BEEF-vdW on rescaled rev-vdW-DF2 geometries run on Ti in place of one Si atom in the top plane of the Si-terminated C54-TiSi2(111) surface, axes a < b < c, Ti relaxes off the site (remark: the same calculation in rev-vdW-DF2 missed its lab check on pure metals; the clean surface is partly reconstructed) finished: E_sub (Ti replacing Si, solid Ti and Si as references) = 0.87 eV, E_seg (vs. equivalent site 4.4 Å deep, negative when this site is preferred) = 0.07 eV
BEEF-vdW on rescaled rev-vdW-DF2 geometries run on single In-for-Nb substitution 0.7 Å under the terminating Si plane of NbSi2(10-12), In displaced from the lattice site after relaxation (remark: the same calculation in rev-vdW-DF2 missed its lab check on pure metals) finished: ΔE for host + InH3(g) → host with In in place of one Nb + 3/2 H2(g) + Nb(s) = -0.62 eV, E_seg (vs. equivalent site 4.1 Å deep, negative when this site is preferred) = -2.99 eV
rev-vdW-DF2 run on Ni substituting for one Si atom at a depth of 3.0 Å in Co/Si-terminated CoSi(100) (remark: this method missed its lab check on pure metals; the clean slab may be magnetic) finished: ΔE_subst with ferromagnetic Ni(s) as source and Si(s) as sink = 1.58 eV
BEEF-vdW on rescaled rev-vdW-DF2 geometries run on Si in place of one Al atom 2.1 Å below the Al/Ni-terminated NiAl(110) surface (remark: the same calculation in rev-vdW-DF2 missed its lab check on pure metals) finished: E_sub (Si replacing Al, solid Si and Al as references) = 0.27 eV, E_seg (vs. equivalent site 4.2 Å deep, negative when this site is preferred) = -0.15 eV
r²SCAN+rVV10 on rescaled rev-vdW-DF2 geometries run on one I dopant at a first-layer Cu lattice site of the Cu(100) slab, I displaced from the lattice site after relaxation (remark: the same calculation in rev-vdW-DF2 missed its lab check on pure metals; metastable, as the impurity lies lower away from the site) finished: formation energy of substitutional I on the Cu site relative to HI(g) − 1/2 H2(g) and Cu(s) = -1.53 eV, E_seg (vs. equivalent site 5.4 Å deep, negative when this site is preferred) = -4.20 eV
BEEF-vdW on rescaled rev-vdW-DF2 geometries run on substitutional Mo at the Al site 2.5 Å below the Al/Sc-terminated Al3Sc(111) surface (remark: the same calculation in rev-vdW-DF2 missed its lab check on pure metals) finished: E_sub (Mo replacing Al, solid Mo and Al as references) = 0.91 eV, E_seg (vs. equivalent site 4.9 Å deep, negative when this site is preferred) = -0.09 eV
rev-vdW-DF2 run on Ti in place of one Rh atom 4.0 Å below the Rh(110) surface (remark: this method missed its lab check on pure metals) finished: E_sub (Ti replacing Rh, solid Ti and Rh as references) = -2.58 eV, E_seg (vs. equivalent site 5.2 Å deep, negative when this site is preferred) = -0.09 eV
RPBE on rescaled rev-vdW-DF2 geometries run on gallium incorporated at one Si lattice site 3.1 Å beneath the PtSi(011) surface (Si-terminated), c > a > b cell setting (remark: the same calculation in rev-vdW-DF2 missed its lab check on pure metals) finished: ΔE for host + GaH3(g) → host with Ga in place of one Si + 3/2 H2(g) + Si(s) = -1.31 eV, E_seg (vs. equivalent site 5.1 Å deep, negative when this site is preferred) = 0.04 eV
rev-vdW-DF2 run on Sn in place of one Si atom 2.5 Å below the Ni/Si-terminated NiSi(111) surface, axes b < a < c (remark: this method missed its lab check on pure metals) finished: substitution energy referenced to solid α-Sn and solid Si = 1.16 eV, E_seg (vs. equivalent site 4.9 Å deep, negative when this site is preferred) = -0.05 eV
BEEF-vdW on rescaled rev-vdW-DF2 geometries run on substitutional B at a top-layer Si site of the Si-terminated NiSi2(111) surface (remark: the same calculation in rev-vdW-DF2 missed its lab check on pure metals) finished: ΔE for host + BH3(g) → host with B in place of one Si + 3/2 H2(g) + Si(s) = 0.35 eV, E_seg (vs. equivalent site 4.6 Å deep, negative when this site is preferred) = -0.30 eV
r²SCAN+rVV10 on rescaled rev-vdW-DF2 geometries run on substitutional P at the Si site 1.4 Å below the Si-terminated (011) surface of MnP-type RhSi, c > a > b cell setting (remark: the same calculation in rev-vdW-DF2 missed its lab check on pure metals) finished: ΔE for host + PH3(g) → host with P in place of one Si + 3/2 H2(g) + Si(s) = -0.20 eV, E_seg (vs. equivalent site 4.2 Å deep, negative when this site is preferred) = -0.17 eV
RPBE on rescaled rev-vdW-DF2 geometries run on Cu substituting for one Ir atom at a depth of 4.4 Å in Al/Ir-terminated IrAl(110) (remark: the same calculation in rev-vdW-DF2 missed its lab check on pure metals) finished: E_sub (Cu replacing Ir, solid Cu and Ir as references) = 1.47 eV
r²SCAN+rVV10 on rescaled rev-vdW-DF2 geometries run on N in place of one Mo atom in the top plane of the Mo(110) surface, N relaxes off the site (remark: the same calculation in rev-vdW-DF2 missed its lab check on pure metals; metastable, as the impurity lies lower away from the site) finished: ΔE for host + NH3(g) → host with N in place of one Mo + 3/2 H2(g) + Mo(s) = 0.58 eV, E_seg (vs. equivalent site 4.4 Å deep, negative when this site is preferred) = -2.02 eV
rev-vdW-DF2 run on Ga in place of one Al atom 2.1 Å below the Al/Ru-terminated RuAl(110) surface (remark: this method missed its lab check on pure metals) finished: ΔE for host + GaH3(g) → host with Ga in place of one Al + 3/2 H2(g) + Al(s) = -0.78 eV, E_seg (vs. equivalent site 4.2 Å deep, negative when this site is preferred) = 0.01 eV
r²SCAN+rVV10 on rescaled rev-vdW-DF2 geometries run on one Sn dopant at a first-layer Pt lattice site of the Pt(111) slab (remark: the same calculation in rev-vdW-DF2 missed its lab check on pure metals) finished: substitution energy referenced to solid α-Sn and solid Pt = -2.30 eV, E_seg (vs. equivalent site 4.6 Å deep, negative when this site is preferred) = -0.80 eV
r²SCAN+rVV10 on rescaled rev-vdW-DF2 geometries run on P substituting for one Co atom at a depth of 0.2 Å in Al/Co-terminated CoAl(110), P displaced from the lattice site after relaxation (remark: the same calculation in rev-vdW-DF2 missed its lab check on pure metals; the slab may have a lower magnetic state) finished: incorporation energy of P in place of Co (P supplied by gaseous PH3 minus 3/2 H2, removed atom added to the ferromagnetic Co crystal) = -0.40 eV, E_seg (vs. equivalent site 4.1 Å deep, negative when this site is preferred) = -2.88 eV